| formula | symmetry | theory | result |
|---|---|---|---|
| LiRaYO3 (lithium radium yttrium oxide) | Cmcm, No. 63 | r2SCAN | hole effective mass along the a axis 2.0 mₑ; hole effective mass along b 2.5 mₑ; m_h* along c 3.3 mₑ |
| K2CsSbS4 | I-42m, No. 121 | r2SCAN+rVV10 | ab-plane hole mass 5.2 mₑ; m_h* along c 3.7 mₑ |